Calculated properties

| compound | symmetry | case | theory | remark | result |
|---|---|---|---|---|---|
| orthorhombic Au3Mg2SnSr3 | Amm2 | (010)-oriented surface, 13.5 Å film | r²SCAN+D3(BJ)+SOC | - | calculated band gap E_g 0.00 eV |
| hexagonal AsCa2Cu2P | P-6m2 | (11-20)-oriented surface, 4.1 Å film | r2SCAN meta-GGA | - | nearest-neighbor distance averaged over all atoms 2.436 Å; slab thickness between the outermost nuclei 2.177 Å; minimum atomic pair distance r_min 2.217 Å |
| Al5V | - | slab model of the (10-10) surface, about 13 Å thick ({11-20} on the underlying hexagonal axes), with Ga for the outermost Al | DFT (PBEsol) | - | nearest-neighbor distance averaged over all atoms 2.685 Å; height difference Δz between the highest and lowest atoms 11.29 Å; shortest interatomic distance between a substituted site and the remainder of the film 2.705 Å |
| orthorhombic AlPdPt2Ti3Zn2 | Amm2 | neutral point defect Pt_Zn, 27-atom cell | r2SCAN meta-GGA | - | density of states within about 0.4 eV of the Fermi energy 0.668 states/eV per atom |
| BaSO4 | Pnma | (001) surface, 3.6 Å film | SevenNet-0+D3(BJ) (machine-learned potential) | - | specific surface energy 0.50 J/m² |
| tetragonal Pt4Sr3Zn4 | I-42m | neutral point defect V_Pt, 33-atom cell, from the pure elements | BEEF-vdW | doubtful: it includes the strain energy of another functional's geometry | energy of formation 1.22 eV |
| ScHf3Al8 | Cm | Ga substituting for Al (site 2 of 4), 1 in 24 | r2SCAN meta-GGA | - | density of states within about 0.4 eV of the Fermi energy 0.331 states/eV per atom |
| Cs3KTa3BiO12 | R-3m | - | r2SCAN meta-GGA | doubtful: the cell and its end members may not have kept one structure | alloy formation enthalpy from the Im-3m parent compounds K4Ta3BiO12 and Cs4Ta3BiO12 6.520 meV per atom |
| trigonal Pb3Se2Te | P-3m1 | - | HSE06 hybrid DFT | - | calculated band gap E_g 0.91 eV |
| monoclinic Be5S8Te2Zn5 | Cm | point defect Au_Zn (site 3 of 5), 1 in 10 | RS-DDH | doubtful | total spin moment m_s of the cell 0.000 Bohr magnetons; maximum local spin moment 0.123 Bohr magnetons |
| tetragonal Al5Co3Ni4Ti2 | P4mm | point defect Ir_Co (site 2 of 3), 8.33% Ir | r2SCAN meta-GGA | - | density of states within about 0.4 eV of the Fermi energy 0.647 states/eV per atom |
| marrite (AgAsPbS3) | - | (001)-oriented surface, 3.6 Å film | r2SCAN meta-GGA | - | electron affinity χ 3.54 eV |